Computed values

| Crystal | Symmetry | System | Method | Cutoff frequency for 50% of the phonon heat transport in 100 nm grains [cm⁻¹] | Cutoff frequency for 90% of the phonon heat transport in 100 nm grains [cm⁻¹] |
|---|---|---|---|---|---|
| KNaZnO2 | C2/c | at 300 K | r²SCAN | 93 | 285 |